{"formula": "Nb4W2Mo3", "sg": "P-3m1", "xc": "DFT-PBEsol", "min. optical phonon freq. at Γ (imag. as negative) [1/cm]": 113.4, "ab-plane electron-phonon resistivity at room temperature [μΩ cm]": 4.319, "phonon contribution to the c-axis resistivity at room temperature [μΩ cm]": 5.072, "electron-phonon mass enhancement parameter λ": 0.227, "electronic mean free path at room temperature [nm]": 18.54}
{"formula": "GeSi₇", "sg": "P4̄m2, #115", "case": "uniaxially strained by -4.5% along [001], zero transverse strain", "xc": "PET-OMAD-S (machine-learned potential)", "energy relative to the unstrained structure [meV atom⁻¹]": 17.15, "uniaxial stress (+ tensile, − compressive) [GPa]": -6.026}
{"formula": "SnGe", "sg": "Imm2", "case": "+3.38% shear strain between [010] and [100]", "xc": "PET-MAD-S 1.6+D3(BJ) (machine-learned potential)", "energy relative to the unstrained structure [meV atom⁻¹]": 2.171, "shear stress component [GPa]": 0.766}
{"formula": "Ga₂In₅P₇", "sg": "Imm2, #44", "xc": "PET-OMat-S (machine-learned potential)", "Voigt–Reuss–Hill shear modulus [GPa]": 35.36, "aggregate Young's modulus Y (VRH) [GPa]": 89.09, "frequency of the highest optical mode at Γ in the computed cell [1/cm]": 345.0, "ν (Hill average)": 0.260, "Vickers hardness (empirical model) [GPa]": 5.339, "polycrystalline longitudinal sound velocity [km/s]": 4.944}
{"formula": "MgCdZnO3", "sg": "P3m1", "case": "-1.5% uniaxial strain along [1-100]", "xc": "MACE-MPA-0 (machine-learned potential)", "energy relative to the unstrained structure [meV atom⁻¹]": 0.891, "uniaxial stress (+ tensile, − compressive) [GPa]": -1.348}
{"formula": "BeGeN2", "sg": "I-42d", "case": "+1.6% biaxial strain in the (100) plane", "xc": "TM", "average volume per atom [Å^3/atom]": 9.4}
{"formula": "Zn₄SSe₃", "sg": "Pmmm, #47", "xc": "DFT-PBEsol", "electronic density of states near the Fermi level (within about 0.2 eV) [states/eV per atom]": 0.313}
{"formula": "Ca2Ag2Al", "sg": "Immm", "xc": "r²SCAN+SOC", "average volume per atom [Å^3/atom]": 23.9}